## a-Hf$_2$Si$_2$O$_5$N$_2$, reaction Hf-N + H2 → Hf-H + H-N of one molecule with one Hf-N bond, at one 2.05 Å bond picked for a low transition state, with the attacked Hf bonded to 4 O and 1 N, and the leaving N to 1 Si and 2 Hf at angles of 99° and 122° to the bond, in the product
r²SCAN+rVV10 results
remark: a learned potential made the glass; other bonds change too; the attacked bond doesn't fully break
r(Hf_attacked–N_leaving): 2.20 Å
r(Hf_attacked–H_mol) for the molecule's attacking atom: 1.92 Å
interatomic distance between the reacting molecule's attacking H and the migrating H: 2.24 Å
distance of the transferred hydrogen atom from the leaving nitrogen atom: 1.03 Å